Simulation summary

Formula & Case & Theory & Remark & Shortest bond from adsorbate H to surface Ti [Å] & Largest change in C-H bond length on adsorption [Å] & Largest change in C-C bond length on adsorption [Å] \\
\hline
C$_2$H$_6$ on clean Ti(0001) & molecularly adsorbed at 0.84 per nm² & r2SCAN+rVV10 & the slab's magnetism is unchecked; the slab's magnetism is probably much exaggerated & 2.53 & 0.012 & -0.003 \\